surface-hydroxylated (0001) α-Al2O3 (areal density of bridging OH = 15.3 nm⁻²), O atom (in C4H10AlO4; bonded to C and Al; accepting 2 H bonds from O) of the adsorbed product of the step O-AlMe(OiPr)* + O3 → O-AlMe(OCMe2-OOOH)* (earlier: AlMe2(OiPr) monomer binds at O-H and loses Me as CH4), adsorbate coverage of 0.73 per nm² by r²SCAN+rVV10 (remark: the product may have lower forms) -> oxygen–carbon bond length 1.38 Å, oxygen–aluminum bond length 1.84 Å, minimum H···A hydrogen-bond distance with this atom as acceptor A and O as donor 1.74 Å, height h above the top non-H atom of the adsorbate-free slab 2.1 Å
α-cristobalite SiO2(101) with 4.9 single silanols per nm², O atom (in CHNiO2; bonded to C and Ni; one of 2 alike) of the adsorbed product of the step O-Ni(C5H5)* + HCOOH → O-Ni(O2CH)* + CpH (earlier: NiCp2 binds at O-H and loses Cp as CpH), coverage 0.61 per nm² by r²SCAN+rVV10 (remark: the product may have lower forms) -> oxygen–carbon bond length 1.25 Å, oxygen–nickel bond length 2.02 Å, height h above the top non-H atom of the adsorbate-free slab 2.4 Å